DFT results

V3CrO8 (C2/m), +3% biaxial strain in the (100) plane by GGA-PBE => net magnetization 0.4 Bohr magnetons per atom
VCo2Pb (Fm-3m) by WC => net magnetization 0.7 Bohr magnetons per atom
Fe2Ir2O7 (Fd-3m) by r²SCAN => net magnetization 1.0 Bohr magnetons per atom
MoReS$_{3}$Se (P3m1) by LDA => net magnetization 0.0 Bohr magnetons per atom
LaYCr2O6 (R3), at 5 GPa by GGA-PBE => net magnetization 0.0 Bohr magnetons per atom
LiNiInF6 (P-31c) by r²SCAN => net magnetization 0.2 Bohr magnetons per atom
Sr$_{3}$Ni$_{2}$O$_{6}$ (R$\bar{3}$c) by PBE+U => net magnetization 0.2 Bohr magnetons per atom
CaMn$_{2}$Se$_{3}$ (P$\bar{3}$m1) by LDA (remark: not the ground state) => net magnetization 1.6 Bohr magnetons per atom
MnFeAlAs (P2$_{1}$) by GGA-PBEsol => net magnetization 0.8 Bohr magnetons per atom
MnWSb$_{2}$ (P$\bar{3}$m1), pressurized to 6 GPa by LAK => net magnetization 0.7 Bohr magnetons per atom
Fe4Co3Pd (Cmmm), on the lattice of Fe4Co3Ni by GGA-PBE => net magnetization 2.1 Bohr magnetons per atom
Co$_{5}$AgCu$_{2}$ (Pm), -0.8% biaxial strain parallel to (100) by GGA-PBE => net magnetization 1.0 Bohr magnetons per atom
Co$_{2}$HfPt$_{2}$ (I4/mmm) by GGA-PBE => net magnetization 0.6 Bohr magnetons per atom
FeSb2 (Pnnm), on the lattice of RuSb2 by TPSS => net magnetization 0.3 Bohr magnetons per atom
MnCo$_{3}$Ni (R3m) by r²SCAN => net magnetization 2.0 Bohr magnetons per atom
PdCo (P3m1) by LDA => net magnetization 1.0 Bohr magnetons per atom; vs lab value: PdCo (phase not stated): saturation moment per atom = 1.16 μB